Computed values

An O atom (bonded to 1 In and 2 Ga; to 1 In, 2 Ga and 1 Zn without the defect; 2.86 Å from the defect) at interstitial H (charge +1; as a hydroxyl; nearest metals Ga at 2.3 Å, Zn at 2.6 Å, In at 2.8 Å, In at 2.9 Å and In at 3.0 Å) in amorphous-phase InGaZnO4 was studied in r2SCAN meta-GGA (remark: not checked against measurements; a learned potential made the glass; includes a lasting rearrangement of the glass; without the cell's charged background, about 0.2 eV higher per unit of positive charge; with the core hole its sign may differ), where its initial-state O 1s binding-energy shift (relative to its element's mean in the defect-free film) equals 0.12 eV and its initial-state O 1s binding-energy shift (relative to the same atom without the defect) equals -0.20 eV.